r2SCAN+rVV10 run on MoCl5 adsorbate on a clean GaAs(110) substrate, adsorbed without dissociation, 0.74/nm² (remark: partly dissociated, with a bond stretched by over 18%) finished: shortest bond from adsorbate Mo to surface As = 2.54 Å, shortest bond from adsorbate Cl to surface Ga = 2.33 Å, largest change in Mo-Cl bond length on adsorption = 0.495 Å